Task: estimate the transition-state theory on HSE06-D3(BJ)//r²SCAN+rVV10 result for the reaction SiH4(g) → SiH3* + H* (dissociative adsorption) at two neighbouring top atoms (bare Si and bare Si) on otherwise H-saturated Si(111) (lateral cell area of 1.15 nm²) (remark: r2SCAN+rVV10 missed its lab check on barriers).
Answer: common logarithm of the rate constant in s⁻¹ for the adsorbed reactant to cross the barrier at 800 °C 10.5

Task: estimate the HISS result for an iridium interstitial defect in quartz (SiO₂) (space group #154) (spin magnetic moments of 2 and 1 μB in charge states +1 and 0, respectively, metastable in charge state +1) (remark: such barriers missed their lab check, and real ones can be far lower).
Answer: Marcus activation energy for electron capture by the defect in charge state +1 0.46 eV and Marcus hole-capture barrier, q = 0 1.16 eV

Task: estimate the RPBE-D3//r²SCAN+rVV10 result for AlMe2(OiPr) adsorbed on amorphous Si3N4 with 4.3 NH2 and 4.3 NH per nm² (undissociated, 0.86 molecules/nm²) (remark: not checked against measurements; one small patch, and a learned potential made the glass; counts from the monomer, though the vapour can be largely dimers; the surface is metastable, as it has a lower form).
Answer: adsorption energy, defined as E(adsorbate/surface) − E(surface) − E(free adsorbate) -1.81 eV

Q: What does rev-vdW-DF2 give for cyclic surface species [C(CH(CH₃)₂)CH₂CH₂CH(CH₃)CH₂CH₂] on Ru(10-11) (remark: this method missed its lab check)?
A: The energy of formation from CH₄(g) and H₂(g) is 5.72 eV.

Task: estimate the ωB97M-V/SMD//B3LYP-D4 with no outer waters result for MoO₃(C₂H₃O₂)₂(H₂O)²⁻ (aq) (distorted octahedral, singlet, ligand bound by 2 carboxyl O; ligand, in any protonation state: acetate).
Answer: IAO charge on Mo 1.79 e, mean intrinsic atomic orbital charge per acetate ligand -0.69 e, IAO atomic charge averaged over the oxo O atoms -0.79 e, intrinsic atomic orbital (IAO) charge of the aqua ligand -0.05 e and max q_IAO(H) 0.377 e

Q: What does r²SCAN+rVV10 give for Bi (single atom) / free-standing pristine 1L 1T-ZrS₂ (landing site, 48 atoms in the sheet supercell) (remark: the spin state depends on the k-mesh)?
A: The energy of the highest occupied state referenced to the atom-side vacuum level is -4.77 eV and the LUMO level, with the atom-side vacuum level as zero is -4.68 eV.

Q: What does transition-state theory on rev-vdW-DF2//r²SCAN+rVV10 give for the reaction O-H* + MoF6 → O-MoF5* + HF on H/O/TiN(111) with a full O layer on the next-layer N sites and an H:O ratio of 1:3, H sitting on O (surface cell area 0.93 nm², p = 10 Pa) (remark: this method missed its lab check on sticking probabilities)?
A: The decadic logarithm of the reverse reaction rate constant, k in s⁻¹, at 250 °C is 9.5 and the log10 of the reactive uptake coefficient at 250 °C is -0.7.

Task: estimate the transition-state theory on HSE06-D3(BJ)//r²SCAN+rVV10 result for the reaction O-H* + MoO2Cl2 → O-MoO2Cl* + HCl at a full inhibitor layer of hexanethiol (bound by HexSH + OH* → C6H13S* + H2O; 4.5 per nm²) on amorphous Al₂O₃ with 7.2 OH/nm² (surface cell area 1.11 nm², p = 10 Pa) (remark: not checked against measurements; one patch of a glass that a learned potential made; the slab has a lower form; with estimated vibrations).
Answer: log10 of the net rate per site in s⁻¹ at 250 °C, for this reaction in the absence of competing ones -10.5, log10 of the net rate per site in s⁻¹ at 400 °C, for this reaction in the absence of competing ones -8.2 and log10 of the net rate per site in s⁻¹ at 550 °C, for this reaction in the absence of competing ones -6.7

Task: estimate the PBE0-D3(BJ)/SMD//B3LYP-D4 result for the aqueous Si(OSiH₃)₂(NH₂)-NHSiH₃ + HF + H₃O⁺ reaction (Si–N cleavage, silicon oxynitride cluster model) (3 more waters included explicitly, 1 mol dm⁻³ etchant with its components already associated, proceeds associatively, not by the lowest path found) (remark: this method missed its lab check; ωB97M-V's Si-N barriers are far below those from measured etch rates).
Answer: Δ‡G at 25 °C (greatest increase from the reactants or any preceding local minimum) 45.6 kJ/mol

Q: What does PBEsol on r²SCAN+rVV10 geometries give for a Pca2_1 HfO₂ (111) slab in vacuum (5 cation layers) (polar along c, added NH₂⁻/H⁺ ion pairs at 1 per 45 Å² cell, anion on the positive face and cation on the negative) (remark: not checked against measurements; sensitive to the arrangement of H)?
A: The difference in vacuum energy level, positively poled face minus negatively poled face is 0.12 eV.

Task: estimate the r²SCAN + T-matrix and Boltzmann transport result for boron replacing zinc in wurtzite ZnO (charge state +1, free-carrier scattering neglected, defect concentration 1 × 10²⁰ cm⁻³, directionally averaged) (remark: this method missed its lab check on dopants that give free carriers; the defect's scattering is probably a little low).
Answer: lattice thermal conductivity at room temperature with defect scattering from force-constant changes only 37.3 W/m-K

Task: estimate the r2SCAN result for an O atom (bonded to 3 Ga; to 2 Ga without the defect; 3.43 Å from the defect) at an O vacancy (charge 0; the missing O was bonded to 3 Ga; nearest metals Ga at 1.3 Å, Ga at 1.7 Å, Ga at 2.4 Å, Ga at 3.3 Å and Ga at 3.7 Å) in amorphous Ga2O3 (remark: not checked against measurements; a learned potential made the glass; with the core hole its sign may differ).
Answer: O 1s binding energy shift in the initial-state approximation, relative to the O mean in the pristine film 0.13 eV and initial-state O 1s core-level binding energy shift relative to the same atom in the defect-free structure 0.85 eV

Task: estimate the r2SCAN result for polar orthorhombic (Pca21) ZrO2 ((001) film at +3% biaxial strain, uniform polarization reversal with oxygen crossing the cation planes, through Pbcm) (remark: not checked against measurements).
Answer: polarization reversal barrier 168.4 meV per formula unit and ½ΔP on switching, c-axis component 75.9 μC/cm2

Q: What does HSE06 on r²SCAN+rVV10 geometries give for wurtzite GaN co-doped with Zn (8.33% of cation sites) and Hf (8.33% of cation sites) (unstressed, one Ga₄₀Zn₄Hf₄N₄₈ SQS, uniform polarity inversion across the flat-layer hexagonal state) (remark: not checked against measurements)?
A: The polarization reversal barrier is 363.9 meV per formula unit.

Task: estimate the r²SCAN+rVV10 result for F-doped monolayer MoS₂, F substituting for S at 5.7 nm⁻² (A = 1.40 nm² per surface cell) (remark: a rebuilt layer, which a real surface needn't reach).
Answer: number of severed backbonds in the slab cell 8

Task: estimate the r2SCAN result for an O atom (bonded to 2 In and 1 Zn; to 2 In and 2 Zn without the defect; 3.11 Å from the defect) at an O vacancy (charge 0; the missing O was bonded to 2 In and 1 Ga; nearest metals In at 1.5 Å, In at 1.6 Å, Ga at 2.9 Å, Ga at 3.1 Å and In at 3.4 Å) in amorphous In-Ga-Zn oxide (In:Ga:Zn = 3:1:2) (remark: not checked against measurements; a learned potential made the glass; it may ionize in a larger cell; includes a lasting rearrangement of the glass; with the core hole its sign may differ).
Answer: O 1s binding energy shift in the initial-state approximation, relative to the O mean in the pristine film -0.58 eV and initial-state O 1s core-level binding energy shift relative to the same atom in the defect-free structure -0.36 eV